Simulation summary

Q: What does HSE06 hybrid DFT give for the complex formed by a germanium atom occupying an aluminum lattice site and a sulfur atom occupying a nitrogen lattice site in AlN (charge +1, spin 1/2, about Cs symmetry, nucleus: N with 3 Al at 1.88 to 1.92 Å and 1 Ge at 1.90 Å, 1.9 Å from the atom with the most spin, mean of 2 alike) (remark: this charge is never the stable one)?
A: The principal component of A(¹⁴N) with the smallest absolute value is 42.0 MHz, the intermediate-magnitude principal value of the ¹⁴N hyperfine tensor is 42.3 MHz, the A(¹⁴N) principal value (largest in magnitude) is 60.2 MHz and the core-polarization contribution to the ¹⁴N isotropic hyperfine coupling constant is -5.26 MHz.

Task: estimate the HSE06 hybrid DFT result for an interstitial platinum atom in GaN (charge +1, spin 1/2, about C1 symmetry, nucleus: N with 3 Ga at 1.90 to 2.10 Å and 1 Pt at 1.95 Å, 1.95 Å from the atom with the most spin).
Answer: principal component of A(¹⁴N) with the smallest absolute value -2.79 MHz, intermediate-magnitude principal value of the ¹⁴N hyperfine tensor -3.25 MHz, A(¹⁴N) principal value (largest in magnitude) 45.8 MHz and core-polarization contribution to the ¹⁴N isotropic hyperfine coupling constant -16.6 MHz

Q: What does HSE06 hybrid DFT give for the complex formed by a beryllium atom occupying a boron lattice site and a silicon atom occupying a boron lattice site in h-BN (space group P63/mmc, no. 194) (at the measured lattice, charge -1, spin 1/2, about C1 symmetry, nucleus: N with 2 B at 1.41 to 1.44 Å and 1 Si at 1.70 Å, 1.7 Å from the atom with the most spin) (remark: this charge is never the stable one)?
A: The principal component of A(¹⁴N) with the smallest absolute value is 16.3 MHz, the intermediate-magnitude principal value of the ¹⁴N hyperfine tensor is 16.5 MHz, the A(¹⁴N) principal value (largest in magnitude) is 25.2 MHz and the core-polarization contribution to the ¹⁴N isotropic hyperfine coupling constant is -2.35 MHz.